First-principles data

reaction Co(EtCp)2* → Co(cyclo[C(CHCH3)CHCHCHCH])(EtCp)* + H* on Si-terminated CoSi2(111) precovered with 4.0 CH3 per nm², supercell area of 1.49 nm² | r2SCAN+rVV10//rev-vdW-DF2 (remark: the same calculation in rev-vdW-DF2 missed its lab check on clean surfaces' barriers) | ΔETS relative to the clean surface (gas-phase reference for both): 0.75 eV
monoclinic Ga2O3, vanadium dopant on a gallium site, lowest-energy structure taken separately for each charge | r²SCAN (remark: not checked against measurements) | relaxation volume of the defect with charge 0: 1.7 Å³